surface obtained by adding 0.8 HF units per nm² to clean Ge(100) with p(2×2) dimer buckling, recoil ejection of F from the surface, F recoil perpendicular to and away from the surface, outermost site, 1 F–Ge surface bond, cell area 1.28 nm², 0 K by PBEsol on r2SCAN geometries (remark: the same calculation in r2SCAN missed its lab check on differences between elements' cohesive energies) → frozen-atom removal energy (to take neutral F far away with every atom frozen) 5.24 eV
GaN(0001), with H on three in four of the top Ga atoms, recoil ejection of H from the surface, H recoil perpendicular to and away from the surface, outermost site, 1 H–Ga surface bond, cell area 1.05 nm², 0 K by r²SCAN (remark: not checked against measurements) → frozen-atom removal energy (to take neutral H far away with every atom frozen) 3.52 eV
rocksalt-structured MgO/ZnO superlattice with (001) interfaces, m = 2, n = 2 alternating cation planes, zero-stress cell, space group P4/nmm, pseudocubic axes with a ≤ b, one domain, 0 K, fixed strain by GGA-PBEsol (remark: not checked against measurements; r2SCAN+rVV10 misses the rise in permittivity seen in real (Be,Mg)O films) → mean static permittivity 16.2, static permittivity normal to the layers 15.1, static permittivity along a 16.8, static permittivity along b 16.8, static permittivity along c 15.1
amorphous In-Ga-Zn oxide (In:Ga:Zn = 1:4:1), O atom (bonded to 1 In and 2 Ga; 2.90 Å from the defect) at an O vacancy (charge +2; the missing O was bonded to 1 In and 2 Ga; nearest metals Ga at 2.1 Å, In at 2.1 Å, Ga at 2.6 Å, Ga at 3.0 Å and In at 3.5 Å) by r²SCAN (remark: not checked against measurements; a learned potential made the glass; without the cell's charged background, about 0.2 eV higher per unit of positive charge; with the core hole its sign may differ) → initial-state O 1s binding-energy shift (relative to its element's mean in the defect-free film) 0.22 eV, initial-state O 1s binding-energy shift (relative to the same atom without the defect) -0.04 eV
the gas-phase insertion B(CH3)3 + SiF2 → CH3B(CH3)SiF2CH3 by ωB97X-D3(BJ) → B-C distance (reacting bond in the first reactant) 1.58 Å, B-C Mayer bond order (reacting bond in the first reactant) 1.19, Hirshfeld charge on the B in the first reactant 0.20 e
bare hexagonal La2O3(0001), etch step SOCl2(g) → Cl (on 2 La) + SOCl (on 1 La and 1 O), with the surface's La-O formed (SOCl2 breaking its S-Cl bond), 1.20 nm² cell by HSE06-D3(BJ)//r2SCAN+rVV10 (remark: not checked against measurements; a barrierless path may exist; the path starts from an adduct; the saddle covers only a later part of the step) → activation barrier (from the adsorbed state) 0.03 eV, transition-state energy (relative to the separated reactants) -1.13 eV
CH3CH(CH3)O* dissociation to CH3C(CH3)O* + H* at the (0001) surface of cobalt by r2SCAN+rVV10//rev-vdW-DF2 (remark: the same calculation in rev-vdW-DF2 missed its lab check) → activation barrier from the adsorbed reactant 0.99 eV
clean Pd(111), C atom (in C6H14NSi; bonded to H, N and 2 C; one of 2 alike) of reacted SiH3(NiPr2) (split into C6H14NSi (on Pd) and 3 × H (on Pd)), coverage 0.95 × 10¹⁴ cm⁻² by r2SCAN+rVV10 (remark: other products may be lower) → bond length C-H 1.10 Å, bond length C-N 1.49 Å, bond length C-C 1.53 Å, height above the adsorbate-free surface's top heavy atom 4.1 Å
the gas-phase oxidative addition Rh(C2H4)2(acac) + Si2H6 → Rh(C2H4)2(SiH3)2(acac), acac: acetylacetonate by ωB97X-D3(BJ) → reaction entropy at 298 K and 1 bar -178.4 J/(mol K), zero-point contribution to the reaction enthalpy 11.4 kJ/mol
cubic ordered Ga0.25Al0.75P (P-43m), point defect B(i), ordered compound, μ_i set to the pure elements by r2SCAN with HSE06 band edges (remark: a lower state may be missing; not checked against measurements) → formation energy with Fermi level in mid gap 3.69 eV, most stable charge with Fermi level in mid gap 1 e
polar orthorhombic (Pca21) ZrO2 with Zn on 6.25% of the cation sites and Mo on 6.25% of the cation sites, 0 GPa, one Zr28Zn2Mo2O64 quasirandom supercell, spatially uniform +P to −P switching, tetragonal pathway by r²SCAN (remark: not checked against measurements; the tetragonal structure is distorted) → energy of the reversed state relative to the start, with the dopants left in place -2.0 meV per formula unit, spontaneous polarization (half the charge switched along c) 48.1 μC/cm²
O_i point defect near the interface of a-Al2O3 on a-InGaZn4O7, amorphous Al2O3 layer, 4.4 Å away from interface 1, bonded to 3 aluminum atom(s) when the charge is +2 and 4 when it is -2 by HSE (remark: one site in one model; includes a wider rearrangement of the stack; the defect moves or rebonds away from this site; not converged with the cell's size; its depth differs with its charge; this method missed its lab check) → effective correlation energy U (charge +1) 0.34 eV
(0001)-oriented LaF3 surface, ligand transfer F* + B(CH3)3 → CH3* + BF(CH3)2, which hands CH3 to a top La atom (originally bonded to 9 F), 1.33 nm² slab cell by ωB97M-V//r2SCAN+rVV10 (remark: r2SCAN+rVV10 missed its lab check on barriers; a higher saddle may lie on the way; a lower path may exist; the barrier may be largely the molecule's release from another site; the saddle covers only a later part of the step; the saddle covers only part of the step) → reverse barrier (from the adsorbed products) 0.41 eV
amorphous gallium-zinc oxide (2:1 Ga:Zn), O atom (neighbours Ga at 1.83 Å (which has 4 O), Ga at 1.88 Å (4 O), Zn at 2.06 Å (4 O); 2.06 Å from the defect) at an O vacancy (charge +2; the missing O was bonded to 3 Ga; nearest metals Ga at 2.1 Å, Ga at 2.1 Å, Ga at 2.6 Å, Ga at 2.8 Å and Zn at 2.9 Å), spectrum broadened by 1 eV, photon energies calibrated using the experimental ZnO peak by LAK with a full core hole on r2SCAN geometries (remark: not checked against measurements; a learned potential made the glass) → peak cross-section of the O K-edge absorption (1st of 2 peaks) 1.11 Mb, peak cross-section of the O K-edge absorption (2nd of 2 peaks) 0.90 Mb
R3m InGaZnO4 with Tl substituted for 6.25% of the Zn atoms (7.7×10²⁰ cm⁻³), Ga and Zn on separate crystal planes, periodically arranged neutral dopants, cell fixed to the undoped r2SCAN one, spin-orbit interaction omitted by r²SCAN (remark: not checked against measurements; the Fermi level is uncertain) → Fermi level above the conduction band edge 0.870 eV
clean Mo(110), surface Mo atom (bonded to 10 Mo, and to N of the adsorbate; 0.1 Å above the adsorbate-free surface's top heavy atom; one of 3 alike) beside intact adsorbed NH, coverage 0.89 × 10¹⁴ cm⁻² by r2SCAN+rVV10 → shortest bond length Mo-Mo 2.68 Å, longest bond length Mo-Mo 3.18 Å, bond length Mo-N (to the adsorbate) 2.08 Å
O interstitial near the Al2O3/4H-SiC(0001) interface, 4H-SiC (000-1) C-face/Al2O3, interface 2, 5.0 Å into the 4H-SiC, charge +2 bonded to 1 C and 2 Si, charge -2 bonded to 3 Si by HSE (remark: one site in one model; involves a charge that breaks a bond of the interface's own; this method missed its lab check) → transition level above valence band of 4H-SiC (0/-1) 2.54 eV, transition level below conduction band of 4H-SiC (0/-1) 0.60 eV, transition level above valence band of amorphous Al2O3 (0/-1) 5.09 eV, transition level below conduction band of amorphous Al2O3 (0/-1) 0.35 eV, transition level above valence band of 4H-SiC (-1/-2) 2.97 eV, transition level below conduction band of 4H-SiC (-1/-2) 0.17 eV
hydroxylated monoclinic HfO2(-111), with 2.3 terminal OH and 2.3 bridging OH per nm², band of the bend of OH bonded to Hf (one mode per cell) at the reacting site before the step O-H* + Si2Cl6 → O-Si(SiCl3)Cl2* + HCl (SiCl3 = trichlorosilyl), 1.3 nm² cell by rev-vdW-DF2 (remark: not checked against measurements) → infrared intensity (per cell, field normal to the surface) 21 km/mol
an O vacancy near the interface of orthorhombic HfO2(100) on amorphous SiO2, 3.0 Å into the orthorhombic HfO2 from interface 2, at a site bonded to 4 Hf by HSE (remark: one site in one model; the defect moves or rebonds away from this site; a nearby site is lower; a lower state of another sort isn't counted; this method missed its lab check; includes rebonding) → mass-weighted displacement ΔQ between the charge states (+2/0) 12.1 amu^½ Å
breaking of the Ga-O bond by HF(aq) in gallium silicate modeled as the cluster Ga(OH)2(H2O)-OSi(OH)3, 3 additional explicit water molecules, 1 M etchant, pathway in which the metal first binds the incoming group by LC-ωPBE-D3(BJ)/SMD//B3LYP-D4 (remark: this method missed its lab check; the change with temperature is unreliable; the metal has fewer neighbors than in many solids, so may react far more easily than its film; the metal may hold too few waters; ωB97M-V's barriers on metals are below measured ones; forms with a further bridge, which can be much lower, were left out) → log10 of the Eyring rate per bond in s⁻¹ (80 °C, 1 mol/L of etchant) 7.8
migration of P along a Σ3 [1-10](112) symmetric tilt grain boundary in fcc-Ir by GGA-PBEsol (remark: the same calculation in r2SCAN missed its lab check) → energy of the substitutional P above the most stable state of P there 0.36 eV, energy of the pair of substitutional P and a vacancy on Ir sites above the most stable state of P there 1.36 eV, energy of the P interstitial or interstitialcy above the most stable state of P there 0.00 eV
amorphous In-Zn oxide (In:Zn = 1:1), O atom (bonded to 1 In and 2 Zn; 3.25 Å from the defect) at interstitial H (charge -1; as a hydroxyl; nearest metals Zn at 2.5 Å, Zn at 2.5 Å, In at 2.6 Å, In at 2.9 Å and In at 3.1 Å) by HSE06 on r2SCAN geometries (remark: such values missed their lab check; a learned potential made the glass; it may ionize in a larger cell; metals trap two of the electrons, and in HSE06 such forms are almost never as stable as charge +1; includes a lasting rearrangement of the glass) → quadrupole coupling C_Q of ¹⁷O 5.44 MHz
β-Si3N4(10-10) surface bearing 4.5 NH2 and 4.5 NH per nm², with 0.8 HF per nm² adsorbed, 1.32 nm² slab cell by r2SCAN+rVV10 → highest occupied level of the slab's upper half (relative to vacuum) -4.56 eV, lowest unoccupied level of the slab's upper half (relative to vacuum) -0.69 eV
titanium-doped P6₃mc ZnO with 1.39% substitution on the zinc sublattice (5.9×10²⁰ dopant atoms/cm³), periodically repeated neutral dopants, lattice constants fixed at the undoped r2SCAN values, no SOC by TASK on r2SCAN geometries (remark: not checked against measurements) → Fermi level above the conduction band edge (undoped host with as many electrons in jellium) 1.149 eV
monoclinic Al7BN8 (Cm), point defect As(N), chemically ordered alloy, host site 2a with 1 B/3 Al coordination, d_avg = 1.83 Å by G₀W₀@r2SCAN + r2SCAN relaxation energies (remark: a charge may not be stable; the host's gap may be too narrow; not converged with the cell's size; not checked against measurements) → transition level above valence band (+2/+1) 1.74 eV, transition level above valence band (+1/0) 1.52 eV
amorphous In-Ga oxide (In:Ga = 1:2), O atom (of those within 4 Å) whose 1s level changes most at an O vacancy (charge +2) by LAK with a full core hole on r2SCAN geometries (remark: such values missed their lab check; a learned potential made the glass; some sites include a lasting rearrangement of the glass) → onset of the O K-edge absorption (where the cross-section reaches 0.25 Mb, with 1 eV broadening, calibrated to ZnO's measured peak, mean over 37 sites) 532.18 eV, onset of the O K-edge absorption (where the cross-section reaches 0.25 Mb, with 1 eV broadening, calibrated to ZnO's measured peak, lowest of 37 sites) 530.35 eV, onset of the O K-edge absorption (where the cross-section reaches 0.25 Mb, with 1 eV broadening, calibrated to ZnO's measured peak, highest of 37 sites) 533.20 eV, scatter (1σ) of the onset of the O K-edge absorption (over 37 sites) 0.63 eV, onset of the O K-edge absorption (where the cross-section reaches 0.25 Mb, with 1 eV broadening, calibrated to ZnO's measured peak, mean over the 8 sites where it's bonded to 3 Ga) 532.77 eV, onset of the O K-edge absorption (where the cross-section reaches 0.25 Mb, with 1 eV broadening, calibrated to ZnO's measured peak, mean over the 5 sites where it's bonded to 2 In and 1 Ga) 531.13 eV
hydrogenated amorphous silicon carbide (SiC:H) with 42% H (modelled as Si40C44H60), reaction Si-CH3 + HBr → Si-Br + CH4 of one molecule with one Si-CH3 bond, at one 1.89 Å bond picked for a low product, with the attacked Si bonded to 4 C, and the leaving C to 3 H and 1 Si at angles of 104°, 109° and 122° to the bond by r2SCAN on r2SCAN+rVV10 geometries (remark: the same calculation in r2SCAN+rVV10 missed its lab check on reaction energies; the glass is a bond-switching model) → reaction energy (from the free gas and the empty glass, with the by-product removed to the gas, negative if favourable) -1.30 eV
orthorhombic strontium bismuth tantalum oxide (Cmc21), point defect C(Bi), best-case growth conditions for incorporation, μ_C = -0.5 eV and μ_Bi = 0 eV with the elemental standard states as zero by r2SCAN with HSE06 band edges (remark: not checked against measurements) → formation energy with Fermi level at valence band top (charge +1) -0.45 eV, formation energy with Fermi level at valence band top (charge -1) 7.06 eV, formation energy with Fermi level in mid gap 1.43 eV
gas-phase reaction between MoOCl3 and N2H4 yielding the addition product Mo(NH2NH)(OH)Cl3 by transition-state theory with Eckart tunneling on r2SCAN-D4//ωB97X-D3(BJ) (remark: not checked against measurements; may be far slower at low pressure; the pair may be trapped as a complex) → log10 of the rate constant in cm³ molecule⁻¹ s⁻¹ (100 °C, high-pressure limit) -18.5, log10 of the rate constant in cm³ molecule⁻¹ s⁻¹ (200 °C, high-pressure limit) -18.0, log10 of the rate constant in cm³ molecule⁻¹ s⁻¹ (300 °C, high-pressure limit) -17.6, log10 of the rate constant in cm³ molecule⁻¹ s⁻¹ (400 °C, high-pressure limit) -17.2
In interstitial in a-CaMgSi2O6, charge state +2, ground-state site in each structural model, averaged over models by r²SCAN (remark: this method missed its lab check; a learned potential made the glass) → distance from In to its nearest atom 2.14 Å
hydroxylated α-cristobalite SiO2(101) (single silanols, 4.9 OH/nm²), band of the O-H stretch of OH bonded to Si (mixed with the O-H stretch of weakly hydrogen-bonded OH bonded to Si; one mode per cell) at the reacting site after the step O-SiMe3* + AlMe3 → O-AlMe2* + SiMe4 (earlier: SiMe3(NMe2) binds at O-H and loses NMe2 as HNMe2), 1.6 nm² per periodic cell by GGA-PBEsol (remark: the product may have lower forms) → mean length of the stretching bonds 0.976 Å
cubic gold (Au) (Fm-3m), isolated 1.19 nm thick (111) slab, 5-atomic-layer slab, ordered Cl adsorption on the top side at a coverage of 6.8 × 10¹⁴ atoms/cm², conduction along [10-1] at 300 K by r²SCAN (remark: not checked against measurements; the adsorbed atoms are so close that they probably repel and overlap) → ballistic conductance per width 10.5 G₀/nm, ballistic conductance per cross-sectional area 0.685 ×10¹⁵ S/m², ratio to the bulk's ballistic conductance per area 0.759, ratio to the bulk's conductivity (at the same constant relaxation time) 0.535, ratio to the clean film's ballistic conductance (along the same crystal direction) 0.735